Computed values

[transition-state theory on ωB97M-V//r²SCAN+rVV10 with a CCSD(T) cluster correction] Cl-terminated Si(001)-(2×1) under +1.5% in-plane strain, reaction H2(g) + Cl* → H* + HCl(g) (exchange with a surface group; the two bonds swap partners) at a surface Si atom, 2.44 nm² surface cell (remark: not checked against measurements): log10 of the rate of crossing the barrier in s⁻¹ (from the gas at 1 Torr, per free site, 400 °C) = -11.4, log10 of the rate of crossing the barrier in s⁻¹ (from the gas at 1 Torr, per free site, 600 °C) = -7.8, log10 of the rate of crossing the barrier in s⁻¹ (from the gas at 1 Torr, per free site, 800 °C) = -5.5, log10 of the rate of crossing the barrier in s⁻¹ (from the gas at 1 Torr, per free site, 1000 °C) = -4.0
[transition-state theory on r²SCAN+rVV10] a-SiO2 surface, OH coverage 4.1 nm⁻², etch step (*O)2SiF2 + HCl(g) → (*O)SiClF2 + *OH (HCl breaking the Si-O back bond; once the site has reacted with 1 HF), bonded neighbors of one Si in the initial state: F (1.57 Å), F (1.57 Å), O (1.61 Å), O (1.61 Å), lateral cell area 1.45 nm² (remark: this method missed its lab check on barriers; one patch of a glass that a learned potential made; one site of one small amorphous model; the surface is metastable, as it has a lower form): log10 of the rate of crossing the barrier in s⁻¹ (from the gas at 1 Torr, per free site, 25 °C) = -14.1, log10 of the rate of crossing the barrier in s⁻¹ (from the gas at 1 Torr, per free site, 250 °C) = -7.3, log10 of the rate of crossing the barrier in s⁻¹ (from the gas at 1 Torr, per free site, 600 °C) = -3.7, log10 of the rate constant of crossing the barrier in s⁻¹ (from the adsorbed state, 25 °C) = -12.1, log10 of the rate constant of crossing the barrier in s⁻¹ (from the adsorbed state, 250 °C) = -1.8, log10 of the rate constant of crossing the barrier in s⁻¹ (from the adsorbed state, 600 °C) = 3.6